DFT results

At the r2SCAN+rVV10 level, polar orthorhombic (Pca21) HfO2 ((101) film at +2% biaxial strain, uniform polarization reversal with the polar and spacer layers swapping roles) (remark: not checked against measurements) shows a Psp (half the switching charge along c) of 48.7 μC/cm² and an OOP spontaneous polarization of 34.4 μC/cm².